Simulation summary

Compound & System & Theory & Remark & Co 2p3/2 core-electron binding energy (CEBE) from E$_F$ on a scale anchored to one measured line [eV] \\
\hline
Si-terminated bare CoSi$_2$(111) surface (outermost trilayer Si-Co-Si) & surface Co atom (bonded to 7 Si, and to C of the adsorbate; 0.4 Å below the adsorbate-free surface's top heavy atom) beside reacted acetic acid (split into C2H3O (on Co and Si) and OH (on Si)), 0.91 nm⁻² coverage & PBEsol ΔSCF on r2SCAN+rVV10 geometries & its lab check passed, but had no case like this; its calibration, in a metal, may not carry over; other products may be lower & 778.96 \\
bare Co(0001) & surface Co atom (bonded to 9 Co, and to Si of the adsorbate; 0.1 Å below the adsorbate-free surface's top heavy atom) beside reacted Si(nPr)Cl3 (split into C3H7ClSi (on Co) and 2 × Cl (on Co)), coverage 1.19 per nm² & PBEsol ΔSCF on r2SCAN+rVV10 geometries & its lab check passed, but had no case like this; its calibration, in a metal, may not carry over; other products may be lower; about the mean of a spin-split line & 778.36 \\